Relaxed structures from a DFT study of Ruddlesden-Popper Sr4Zr3O10; (001) film at 0% biaxial strain

They can include metastable forms, forms that only their symmetry keeps from distorting, and reference structures, such as a clean host or a free molecule. Many lattices were held, and may come from another functional. Learned potentials proposed many of the starting structures, and made any amorphous part.

A crystal, started in the Ruddlesden–Popper n = 3 structure (Sr4Zr3O10), loosely relaxed in PBEsol while clamped as a (001) film:
{"group": "Pc", "cell": {"a": 14.753, "b": 5.799, "c": 5.799, "beta": 101.16}, "sites": [["O", "2a", 0.0186, 0.0378, 0.7985], ["O", "2a", 0.1393, 0.3196, 0.568], ["O", "2a", 0.2618, 0.0341, 0.3537], ["O", "2a", 0.2996, 0.4633, 0.9438], ["O", "2a", 0.4229, 0.1853, 0.693], ["O", "2a", 0.5738, 0.3159, 0.2699], ["O", "2a", 0.6961, 0.0378, 0.6402], ["O", "2a", 0.7366, 0.4633, 0.0849], ["O", "2a", 0.8571, 0.1766, 0.4516], ["O", "2a", 0.9774, 0.4613, 0.2011], ["Sr", "2a", 0.1381, 0.2504, 0.0806], ["Sr", "2a", 0.4101, 0.2394, 0.2433], ["Sr", "2a", 0.586, 0.2606, 0.8288], ["Sr", "2a", 0.858, 0.2543, 0.8998], ["Zr", "2a", 0.2821, 0.2502, 0.6542], ["Zr", "2a", 0.7145, 0.2489, 0.3625], ["Zr", "2a", 0.998, 0.2488, 0.4971]]}

A crystal, started in the Ruddlesden–Popper n = 3 structure (Sr4Zr3O10), relaxed in PBEsol while clamped as a (001) film:
{"group": "P2_1/c", "cell": {"a": 14.746, "b": 5.799, "c": 5.799, "beta": 100.87}, "sites": [["O", "4e", 0.076, 0.566, 0.3159], ["O", "4e", 0.198, 0.2137, 0.5688], ["O", "4e", 0.2385, 0.7137, 0.6616], ["O", "4e", 0.3592, 0.0748, 0.913], ["O", "4e", 0.4778, 0.7126, 0.777], ["Sr", "4e", 0.0885, 0.5114, 0.774], ["Sr", "4e", 0.3599, 0.5048, 0.9636], ["Zr", "2b", 0.5, 0, 0], ["Zr", "4e", 0.2166, 0.0015, 0.8631]]}

A crystal, started in the Ruddlesden–Popper n = 3 structure (Sr4Zr3O10), relaxed in r2SCAN+rVV10 while clamped as a (001) film:
{"group": "P2_1/c", "cell": {"a": 14.813, "b": 5.808, "c": 5.808, "beta": 100.9}, "sites": [["O", "4e", 0.076, 0.5622, 0.3113], ["O", "4e", 0.1994, 0.2144, 0.5698], ["O", "4e", 0.2378, 0.7144, 0.6599], ["O", "4e", 0.3593, 0.0719, 0.9145], ["O", "4e", 0.4787, 0.7122, 0.7777], ["Sr", "4e", 0.0884, 0.5107, 0.777], ["Sr", "4e", 0.3599, 0.5041, 0.9614], ["Zr", "2b", 0.5, 0, 0], ["Zr", "4e", 0.2169, 0.0015, 0.8633]]}

A crystal, started in the Ruddlesden–Popper n = 3 structure (Sr4Zr3O10), relaxed in LDA while clamped as a (001) film:
{"group": "P2_1/c", "cell": {"a": 14.613, "b": 5.749, "c": 5.749, "beta": 100.82}, "sites": [["O", "4e", 0.0758, 0.5678, 0.318], ["O", "4e", 0.1973, 0.2123, 0.568], ["O", "4e", 0.2393, 0.7124, 0.6639], ["O", "4e", 0.3591, 0.0778, 0.912], ["O", "4e", 0.4768, 0.7116, 0.7776], ["Sr", "4e", 0.0882, 0.5109, 0.7733], ["Sr", "4e", 0.3597, 0.5055, 0.9661], ["Zr", "2b", 0.5, 0, 0], ["Zr", "4e", 0.2167, 0.0016, 0.8641]]}
